Within DFT (PBEsol), tetragonal Ta2PdRu5Si4 (space group I4/mmm) (remark: doubtful) is found to have a TaRu3Si2–TaPd3Si2 mixing energy (P4/mmm endmembers as reference) of -1.441 meV atom⁻¹.